Crystal; Symmetry; System; Theory; Remark; Result
zinc-blende ZnSe; F-43m; In incorporated on the Zn sublattice, most stable geometry for each charge state; HSE06; not checked against measurements; "change in formation energy at a hydrostatic volume change of -1.5% (charge +1, Fermi level at the valence band top) 84 meV; change in formation energy at a hydrostatic volume change of +1.5% (charge +1, Fermi level at the valence band top) -80 meV; change in formation energy at -2% biaxial strain in the (001) plane (charge +1, Fermi level at the valence band top) 153 meV; change in formation energy at +2% biaxial strain in the (001) plane (charge +1, Fermi level at the valence band top) 6 meV; change in formation energy at -1% strain under uniaxial stress along [110] (charge +1, Fermi level at the valence band top) 68 meV; change in formation energy at +1% strain under uniaxial stress along [110] (charge +1, Fermi level at the valence band top) 2 meV"
C-type scandium sesquioxide; -; F incorporated on the O sublattice adjacent to N incorporated on the O sublattice, most stable geometry for each charge state; HSE06; not checked against measurements; "change in formation energy at a hydrostatic volume change of -1.5% (charge 0) 60 meV; change in formation energy at a hydrostatic volume change of +1.5% (charge 0) -61 meV; change in formation energy at -2% biaxial strain in the (001) plane in the most favourable orientation (charge 0) 76 meV; change in formation energy at +2% biaxial strain in the (001) plane in the most favourable orientation (charge 0) -101 meV; change in formation energy at -1% strain under uniaxial stress along [110] in the most favourable orientation (charge 0) 3 meV; change in formation energy at +1% strain under uniaxial stress along [110] in the most favourable orientation (charge 0) -32 meV"
4H-carborundum; -; Cl incorporated on the C sublattice adjacent to Mg incorporated on the Si sublattice, most stable geometry for each charge state; HSE06; not checked against measurements; "change in formation energy at a hydrostatic volume change of -1.5% (charge 0) 367 meV; change in formation energy at a hydrostatic volume change of +1.5% (charge 0) -363 meV; change in formation energy at -2% biaxial strain in the (001) plane (charge 0) 848 meV; change in formation energy at +2% biaxial strain in the (001) plane (charge 0) -898 meV; change in formation energy at -1% strain under uniaxial stress along [100] in the most favourable orientation (charge 0) 140 meV; change in formation energy at +1% strain under uniaxial stress along [100] in the most favourable orientation (charge 0) -228 meV"
corundum (aluminum(III) oxide); -; N incorporated on the O sublattice adjacent to Zn incorporated on the Al sublattice, most stable geometry for each charge state; HSE06; "the supercell may bias an open shell's anisotropy; not checked against measurements"; "change in formation energy at a hydrostatic volume change of -1.5% (charge 0) 188 meV; change in formation energy at a hydrostatic volume change of +1.5% (charge 0) -187 meV; change in formation energy at -2% biaxial strain in the (001) plane (charge 0) 362 meV; change in formation energy at +2% biaxial strain in the (001) plane (charge 0) -408 meV; change in formation energy at -1% strain under uniaxial stress along [100] in the most favourable orientation (charge 0) 50 meV; change in formation energy at +1% strain under uniaxial stress along [100] in the most favourable orientation (charge 0) -95 meV"
cubic gallium monoarsenide; -; N incorporated on the As sublattice adjacent to Si incorporated on the Ga sublattice, most stable geometry for each charge state; HSE06; the pair may not be bound; "change in formation energy at a hydrostatic volume change of -1.5% (charge +1, Fermi level at the valence band top) -227 meV; change in formation energy at a hydrostatic volume change of +1.5% (charge +1, Fermi level at the valence band top) 218 meV; change in formation energy at -2% biaxial strain in the (001) plane in the most favourable orientation (charge +1, Fermi level at the valence band top) -279 meV; change in formation energy at +2% biaxial strain in the (001) plane in the most favourable orientation (charge +1, Fermi level at the valence band top) 460 meV; change in formation energy at -1% strain under uniaxial stress along [110] in the most favourable orientation (charge +1, Fermi level at the valence band top) -33 meV; change in formation energy at +1% strain under uniaxial stress along [110] in the most favourable orientation (charge +1, Fermi level at the valence band top) 109 meV"
HfSiO4; I41/amd; Al on Si's site next to F on O's site, in its lowest form at each charge; HSE06; not checked against measurements; "change in formation energy at a hydrostatic volume change of -1.5% (charge 0) 93 meV; change in formation energy at a hydrostatic volume change of +1.5% (charge 0) -93 meV; change in formation energy at -2% biaxial strain in the (001) plane (charge 0) 69 meV; change in formation energy at +2% biaxial strain in the (001) plane (charge 0) -52 meV; change in formation energy at -1% strain under uniaxial stress along [100] in the most favourable orientation (charge 0) -14 meV; change in formation energy at +1% strain under uniaxial stress along [100] in the most favourable orientation (charge 0) -42 meV"
cubic diamond (carbon); -; substitutional Be adjacent to substitutional O, most stable geometry for each charge state; HSE06; -; "change in formation energy at a hydrostatic volume change of -1.5% (charge -2, Fermi level at the valence band top) 271 meV; change in formation energy at a hydrostatic volume change of +1.5% (charge -2, Fermi level at the valence band top) -271 meV; change in formation energy at -2% biaxial strain in the (001) plane in the most favourable orientation (charge -2, Fermi level at the valence band top) 128 meV; change in formation energy at +2% biaxial strain in the (001) plane in the most favourable orientation (charge -2, Fermi level at the valence band top) -1265 meV; change in formation energy at -1% strain under uniaxial stress along [110] in the most favourable orientation (charge -2, Fermi level at the valence band top) -58 meV; change in formation energy at +1% strain under uniaxial stress along [110] in the most favourable orientation (charge -2, Fermi level at the valence band top) -430 meV"
zircon (ZrSiO4); -; Y incorporated on the Zr sublattice adjacent to H in an interstitial position, most stable geometry for each charge state; HSE06; "the pair may not be bound; not checked against measurements"; "change in formation energy at a hydrostatic volume change of -1.5% (charge -2, Fermi level at the valence band top) 246 meV; change in formation energy at a hydrostatic volume change of +1.5% (charge -2, Fermi level at the valence band top) -250 meV; change in formation energy at -2% biaxial strain in the (001) plane (charge -2, Fermi level at the valence band top) 295 meV; change in formation energy at +2% biaxial strain in the (001) plane (charge -2, Fermi level at the valence band top) -292 meV; change in formation energy at -1% strain under uniaxial stress along [100] in the most favourable orientation (charge -2, Fermi level at the valence band top) 41 meV; change in formation energy at +1% strain under uniaxial stress along [100] in the most favourable orientation (charge -2, Fermi level at the valence band top) -95 meV"
wurtzite zinc monoxide; -; Ag incorporated on the Zn sublattice adjacent to Si incorporated on the Zn sublattice, most stable geometry for each charge state; HSE06; not checked against measurements; "change in formation energy at a hydrostatic volume change of -1.5% (charge +2, Fermi level at the valence band top) 93 meV; change in formation energy at a hydrostatic volume change of +1.5% (charge +2, Fermi level at the valence band top) -96 meV; change in formation energy at -2% biaxial strain in the (001) plane (charge +2, Fermi level at the valence band top) 318 meV; change in formation energy at +2% biaxial strain in the (001) plane (charge +2, Fermi level at the valence band top) -347 meV; change in formation energy at -1% strain under uniaxial stress along [100] in the most favourable orientation (charge +2, Fermi level at the valence band top) 58 meV; change in formation energy at +1% strain under uniaxial stress along [100] in the most favourable orientation (charge +2, Fermi level at the valence band top) -34 meV"
rhombohedral LaAlO3; R-3c; Ca on La's site next to N on O's site, in its lowest form at each charge; HSE06; "rough, as the host's stress is far from linear; depends on the cell's size; not checked against measurements"; "change in formation energy at a hydrostatic volume change of -1.5% (charge +4, Fermi level at the valence band top) 240 meV; change in formation energy at a hydrostatic volume change of +1.5% (charge +4, Fermi level at the valence band top) -252 meV; change in formation energy at -1% strain under uniaxial stress along [100] in the most favourable orientation (charge +4, Fermi level at the valence band top) 221 meV; change in formation energy at +1% strain under uniaxial stress along [100] in the most favourable orientation (charge +4, Fermi level at the valence band top) -4 meV"
monoclinic hafnium(IV) oxide; P21/c; Lu incorporated on the Hf sublattice adjacent to Y incorporated on the Hf sublattice, most stable geometry for each charge state; HSE06; not checked against measurements; "change in formation energy at a hydrostatic volume change of -1.5% (charge 0) 229 meV; change in formation energy at a hydrostatic volume change of +1.5% (charge 0) -218 meV; change in formation energy at -2% biaxial strain in the (001) plane (charge 0) 507 meV; change in formation energy at +2% biaxial strain in the (001) plane (charge 0) -536 meV; change in formation energy at -1% strain under uniaxial stress along [100] (charge 0) 117 meV; change in formation energy at +1% strain under uniaxial stress along [100] (charge 0) -123 meV"